First-principles data

Task: estimate the Meep, on r²SCAN result for Al3Ru2ReGe2 [#123] (gap: HSE06, wavelength: 193, period: 100, width: 30, height: 150).
Answer: wire-grid polarizer extinction ratio at 193 nm 26.8 dB and TM transmittance of the wire-grid polarizer at 193 nm 35 %

Task: estimate the SCAN result for SnBi2S4 [#62].
Answer: D_calc 6.08 g/cm^3

Q: What does r²SCAN give for Ti2HfGeN [#63]?
A: The formation energy is -1.23 eV per atom.

Task: estimate the r²SCAN+U result for V2FeAgO7 [#2].
Answer: calculated VBM–CBM gap 1.69 eV

Q: What does r²SCAN give for HfTe [#129]?
A: The ρ(300 K) for 8 nm × 8 nm wire from r2SCAN is 99.4 μΩ cm.

Q: What does r²SCAN with the coupling to phonons give for RuTc [#51] (spin-orbit: if heavy)?
A: The Sommerfeld coefficient γ (r2SCAN, SOC-corrected where applicable) is 7.04 mJ/(mol K²).

Task: estimate the HSE result for WPt3O6 [#148].
Answer: calculated Eg (direct) 0.83 eV

Q: What does r²SCAN give for Bi3Mg4Ba2Sb [#156]?
A: The formation energy is -0.84 eV per atom.

Q: What does r²SCAN give for Be2GeS4 [#31]?
A: The modulus of rigidity is 44 GPa and the elastic modulus (E) is 104 GPa.

Q: What does GGA-PBEsol give for BeCuSe2 [#122]?
A: The D_calc is 5.24 g/cm^3, the ΔE vs. competing phases is 72 meV per atom and the density of states at the Fermi level is 0.77 per eV per atom.

Q: What does r²SCAN give for Ta2Si4O13 [#150]?
A: The highest zone-centre vibrational wavenumber excluding the longitudinal-optical (LO) shift is 1206 1/cm, the strength of the most intense infrared absorption line from 770 to 1250 cm⁻¹, normalised to the whole-spectrum total is 30 %, the IR intensity of the strongest mode between 770 and 1250 cm⁻¹ is 6101 km/mol per formula unit and the volume-normalized sum of IR mode intensities from 770 to 1250 cm⁻¹ is 51.97 km/mol per Å³.

Task: estimate the r²SCAN+rVV10 result for Sn3PbO8 [#148].
Answer: magnetic moment per atom 0.00 Bohr magnetons per atom

Task: estimate the r²SCAN+rVV10 result for InPS [#62].
Answer: modulus of rigidity 20 GPa and elastic modulus (E) 49 GPa

Q: What does r²SCAN+rVV10 give for SnLa2Se [#123]?
A: The magnetic moment per atom is 0.00 Bohr magnetons per atom.

Task: estimate the r²SCAN+rVV10 result for MgSrBa2Te2S3 [#11].
Answer: mean atomic volume 28.7 A^3/atom

Q: What does r²SCAN give for Ir2Sc6O [#14]?
A: The calculated VBM–CBM gap is 0.00 eV.

Task: estimate the r²SCAN+U result for SnNiLi2O4 [#91].
Answer: magnetic moment per atom 0.00 Bohr magnetons per atom

Task: estimate the r²SCAN+U+rVV10 result for TiCuF6 [#14].
Answer: magnetic moment per atom 0.00 Bohr magnetons per atom

Task: estimate the HSE result for Al5C3N [#194].
Answer: minimum vertical separation between the two lowest conduction bands near the CBM (HSE06, up to 5 eV) 0.06 eV

Task: estimate the r²SCAN result for Rb2Si4O9 [#12].
Answer: calculated VBM–CBM gap 4.56 eV

Q: What does r²SCAN give for TiNbO3N [P21]?
A: The mean atomic volume is 11.0 A^3/atom.

Task: estimate the Boltzmann equation in the hybrid HSE06 result for CuTlO [#14] (temperature: 300) (remark: relaxed again to a volume 10% larger than its try's).
Answer: HSE06 lattice thermal conductivity κ_lat at 300 K, averaged over x, y and z 0.29 W/(m K), LTC in the most thermally resistive direction at 300 K from the phonon Boltzmann equation at the HSE06 level 0.27 W/(m K), max-to-min anisotropy ratio of the phonon thermal conductivity at 300 K from HSE06 BTE calculations 1.17, avg. phonon linewidth/frequency (300 K, BTE, HSE06) 6.77 % and ratio of coherences' conductivity κC to total lattice thermal conductivity at 300 K (Boltzmann equation, HSE06) 50.85 %

Task: estimate the r²SCAN result for the (10-1) surface of TlBaLaSc2Se2S4 [P-1].
Answer: surface energy σ 0.36 J/m2

Q: What does the Boltzmann equation for a metal (r²SCAN, scaled by Ziman's formula, with PBEsol's spin-orbit correction) give for ScZr4Os5 [C2/m]?
A: The ρph(77 K) from Ziman's formula (r2SCAN, with any SOC correction) is 0.50 μΩ cm.